Task: estimate the r2SCAN, from the optical spectrum result for PrMgSn (I4/mmm).
Answer: plasma energy of the free electrons 2.85 eV

Task: estimate the r2SCAN+rVV10 result for Tb4TeS3 (P63/mmc).
Answer: density 7.82 g/cm³, energy above competing phases 0 meV/atom and states at Fermi level 0.32 per eV per atom

Q: What does r²SCAN give for BaSrCoN2 (C2/m)?
A: The shear modulus is 20 GPa and the Young's modulus is 52 GPa.

Task: estimate the r²SCAN result for a (310)-oriented La2N2S surface (C2/c).
Answer: surface energy 0.8 J/m²

Task: estimate the r2SCAN with independent particles and r2SCANh's gap result for TiGeO4 (Cmmm) (gap: own, wavelength: 589, thickness: 500).
Answer: spread of the onset of absorption between polarisations 0.57 eV, absorption coefficient at 589 nm 0.00 per μm, limiting solar efficiency of a film 500 nm thick 2.2 % and electronic permittivity by independent particles 4.95

Task: estimate the r²SCAN result for a (411)-oriented TiPt8 surface (I4/mmm).
Answer: work function 5.3 eV

Q: What does r2SCAN+rVV10 give for a (10-10)-oriented InSn2Te3 surface (P-3m1)?
A: The surface energy is 0.4 J/m².

Task: estimate the r2SCAN+U result for Rb4Fe2O5 (C2/c).
Answer: energy of formation -1.7 eV per atom

Q: What does PBEsol, with the gap widened to HSE06's give for Ba2PCl (R-3m)?
A: The electronic permittivity with the gap widened to HSE06's is 5.0 and the static permittivity with the gap widened to HSE06's is 18.8.

Q: What does r2SCAN+D4 give for Hg3F2 (Fdd2)?
A: The volume is 20 Å³ per atom.

Task: estimate the r2SCAN+rVV10 result for a (101)-oriented Na3Cd2In9 surface (Immm).
Answer: surface energy 0.6 J/m²

Task: estimate the r²SCAN result for a (111)-oriented cubic Rb2GeF6 surface (Fm-3m).
Answer: ionization potential 8.4 eV

Q: What does r2SCAN+rVV10 give for Sc4GeS2 (Cmcm)?
A: The shear modulus is 53 GPa and the Young's modulus is 135 GPa.

Task: estimate the r²SCAN result for Sc2Mg3Ag3 (P4/mmm).
Answer: volume 20 Å³ per atom

Q: What does HSE06 give for KYTe2 (R-3m)?
A: The calculated band gap is 2.0 eV.

Task: estimate the r²SCAN result for ScMg2Zn (F-43m).
Answer: density 3.37 g/cm³, energy above competing phases 61 meV/atom, cohesive energy 2.37 eV/atom and states at Fermi level 0.42 per eV per atom

Task: estimate the r²SCAN result for a (10-12)-oriented YAl2Ge2 surface (P-3m1).
Answer: surface energy 0.7 J/m²

Task: estimate the PBEsol result for Hf2Si (I4/mcm).
Answer: net moment 0.0 μB per atom

Q: What does a calculation of effective masses (r2SCAN on HSE06's structure, without spin-orbit coupling) give for xenotime YPO4 (I41/amd)?
A: The holes' distance to the next band at their edge is 0.49 eV.

Task: estimate the r2SCAN+rVV10 result for α-CaAlF5 (C2/c).
Answer: shear modulus 40 GPa and Young's modulus 104 GPa

Q: What does r²SCAN give for a (131)-oriented Y3Ge7 surface (Cmmm)?
A: The work function is 3.9 eV.

Q: What does r2SCAN, from the Fermi surface give for Hf2V2C3 (C2/m)?
A: The mean plasma frequency is 3.32 eV.

Q: What does anisotropic Eliashberg theory in r2SCAN give for Pt7Sb (Fm-3m)?
A: The superconducting temperature by anisotropic Eliashberg theory in r2SCAN is 2.1 K.

Q: What does HSE06 give for Y2Ge2O7 (P-1)?
A: The calculated least direct gap is 5.15 eV and the calculated band gap with spin-orbit coupling is 5.15 eV.